Computed values

Calculations on the C(CHC)CCCHCH ring adsorbed on Ru(101̄5) with optB88-vdW//rev-vdW-DF2 (remark: the same calculation in rev-vdW-DF2 missed its lab check) yield an energy of formation from CH₄(g) and H₂(g) of 6.85 eV.